[PBEsol + Landauer transport] Co in the Σ19 (331)[1-10] symmetrical tilt grain boundary of fcc Cu, substitutional solute on the Cu site, 0.9 atoms nm⁻² (remark: the same calculation in r2SCAN missed its lab check on pure metals' clean boundaries; the solute hardly binds there; the solute's site lies off the boundary plane; what a magnetic solute adds depends strongly on the functional; may not be converged): additional specific resistance due to the solute = 0.078 fΩ m², areal resistance = 0.330 fΩ m², R̄ = 27.6 %, Landauer–Büttiker conductance per unit area = 0.8378 ×10¹⁵ S/m²
[r²SCAN + Landauer transport] C at the Σ5 (310)[001] symmetric tilt boundary in body-centred cubic W, interstitial, 3.15 solute atoms/nm² (remark: this method missed its lab check on pure metals' clean boundaries; the solute changed the boundary's structure; may not be converged): additional specific resistance due to the solute = 0.46 fΩ m², areal resistance = 1.59 fΩ m², R̄ = 58.0 %, Landauer–Büttiker conductance per unit area = 0.3652 ×10¹⁵ S/m²
[LAK + Landauer transport] substitutional W on Ru sites at the Σ3 (111)[1-10] STGB in CsCl-structured RuAl, boundary loaded with 1.62 solute atoms per nm² (remark: the same calculation in r2SCAN missed its lab check on pure metals' clean boundaries; may not be converged): additional specific resistance due to the solute = 0.13 fΩ m², areal resistance = 1.66 fΩ m², R̄ = 69.7 %, Landauer–Büttiker conductance per unit area = 0.4195 ×10¹⁵ S/m²
[r²SCAN + Landauer transport] Sn substituting for Ni at the (011) twin boundary in MnP-type NiSi, 1.51 solute atoms per nm² (remark: this method missed its lab check on pure metals' clean boundaries; may not be converged): additional specific resistance due to the solute = 0.020 fΩ m², areal resistance = 1.86 fΩ m², R̄ = 51.2 %, Landauer–Büttiker conductance per unit area = 0.2749 ×10¹⁵ S/m²
[r²SCAN + Landauer transport] Ni substitutionals on Ti sites at the (113) TB in C54 TiSi2, coverage of 1.4 solute atoms per nm², with c the longest axis and a the shortest (remark: this method missed its lab check on pure metals' clean boundaries; may not be converged): additional specific resistance due to the solute = 0.1 fΩ m², areal resistance = 1.78 fΩ m², R̄ = 51.6 %, Landauer–Büttiker conductance per unit area = 0.2906 ×10¹⁵ S/m²
[PBEsol + Landauer transport] Mo substituting for Si at the Σ5 (310)[001] symmetric tilt grain boundary in fluorite CoSi2, 1.12 solute atoms per nm² (remark: the same calculation in r2SCAN missed its lab check on pure metals' clean boundaries; a lower structure may exist; may not be converged): additional specific resistance due to the solute = 0.12 fΩ m², areal resistance = 2.34 fΩ m², R̄ = 65.5 %, Landauer–Büttiker conductance per unit area = 0.2792 ×10¹⁵ S/m²
[PBEsol + Landauer transport] Cu at the Σ9 (114)[1-10] symmetric tilt grain boundary in fcc Rh, substituting for Rh, 0.82 solute atoms per nm² (remark: the same calculation in r2SCAN missed its lab check on pure metals' clean boundaries; may not be converged): additional specific resistance due to the solute = 0.023 fΩ m², areal resistance = 0.441 fΩ m², R̄ = 51.0 %, Landauer–Büttiker conductance per unit area = 1.155 ×10¹⁵ S/m²
[r²SCAN + Landauer transport] fluorine-containing Σ = 3 (111)[1-10] symmetrical tilt (coherent twin) boundary in face-centred cubic Al, substitutional solute on the Al site, 1.21 atoms nm⁻² (remark: this method missed its lab check on pure metals' clean boundaries; the solute hardly binds there; the solute's site lies off the boundary plane; may not be converged): additional specific resistance due to the solute = 0.066 fΩ m², areal resistance = 0.202 fΩ m², R̄ = 22.0 %, Landauer–Büttiker conductance per unit area = 1.090 ×10¹⁵ S/m²